Computed values

Formula; Symmetry; Functional; Formation energy from the elements [eV per atom]
PtCu2; P21/m; PET-OMAD-S (machine-learned potential); -0.12